Simulation summary

formula	system	method	remark	result
the first transition state in the aqueous cleavage of the Ge-Si bond of GeH2(SiH3)-SiH3 (a cluster model of SiGe) by HF with H3O⁺	3 further explicit waters, etchant at 1 mol/L, its parts already together, direct path with no adduct; at this point: Ge-F forms, Ge-Si breaks and H transfer	B3LYP-D4/C-PCM	-	distance between the central Ge and the leaving Si 3.275 Å; magnitude of the imaginary vibrational frequency 85 1/cm; forming Ge–F bond distance 1.902 Å; attack angle relative to the bond to the leaving group 74 °
sinoite (Si$_{2}$N$_{2}$O)	Na at an interstitial site, in the lowest-lying minimum on its diffusion path	DFT-HSE06	not checked against measurements	lowest eigenvalue of the elastic dipole tensor in charge state +1, with the Fermi level at the VBM (positive for lattice expansion) -1.4 eV; elastic dipole tensor, middle principal component, q = +1, E$_{F}$ at VBM, positive if the defect expands the lattice -1.1 eV; P$_{1}$ in the +1 charge state for E$_{F}$ = E$_{v}$ (elastic dipole principal values ordered P$_{1}$ ≥ P$_{2}$ ≥ P$_{3}$, positive for dilatation of the crystal) 1.9 eV
a-InGaZnO (In:Ga:Zn = 1:2:1)	Ga atom (bonded to 4 O; 3.88 Å from the defect) at an O vacancy holding two H (charge 0; as two H on metals; the missing O was bonded to 3 In; nearest metals In at 2.1 Å, In at 2.1 Å, In at 2.1 Å, Ga at 3.2 Å and Zn at 3.7 Å)	LAK on r2SCAN geometries	such values missed their lab check; a learned potential made the glass	nuclear quadrupole coupling constant C_Q of ⁷¹Ga 15.6 MHz
aqueous conversion of [Co(CH5N)(H2O)5]²⁺ (octahedral, quartet, ligand bound by 1 amine N) to [Co(CH5N)(H2O)4]²⁺ (trigonal bipyramidal, quartet, ligand bound by 1 amine N)	balanced by liquid water; ligand, in any protonation state: methylamine	r2SCAN-D4/SMD//B3LYP-D4 with no outer waters	not checked against measurements	standard Gibbs free energy change at 25 °C 21.5 kJ mol⁻¹